| Formula | Symmetry | Case | Method | Result |
|---|---|---|---|---|
| 1T-IrTe₂ | - | face: (0 0 1) | r2SCAN | weighted surface energy of the Wulff shape 0.42 J/m²; Wulff area ratio A_{hkl}/A_total for the dominant form 49 %; flatness of the Wulff polyhedron 2.86; elongation of the equilibrium crystal shape 1; Wulff shape sphericity Ψ 0.76; formation energy at a particle size of 5 nm -0.205 eV/atom |
| NaLi₄Ti₁₀B₂₄ | P6/mmm, no. 191 | - | r2SCAN | weighted surface energy of the Wulff shape 0.50 J/m²; Wulff area ratio A_{hkl}/A_total for the dominant form 89 %; flatness of the Wulff polyhedron 14.80; elongation of the equilibrium crystal shape 1 |
| Ba₃NiP₂ | Pnma, no. 62 | - | r2SCAN+rVV10 | weighted surface energy of the Wulff shape 0.57 J/m²; Wulff area ratio A_{hkl}/A_total for the dominant form 57 %; flatness of the Wulff polyhedron 1.08; elongation of the equilibrium crystal shape 1.34; Wulff shape sphericity Ψ 0.89; formation energy at a particle size of 5 nm -0.815 eV/atom |
| CsNb₁₈C₉O₆ | P3̄1m, no. 162 | - | r2SCAN | weighted surface energy of the Wulff shape 0.67 J/m²; Wulff area ratio A_{hkl}/A_total for the dominant form 76 %; flatness of the Wulff polyhedron 6.45; elongation of the equilibrium crystal shape 1; Wulff shape sphericity Ψ 0.54; formation energy at a particle size of 5 nm -1.075 eV/atom |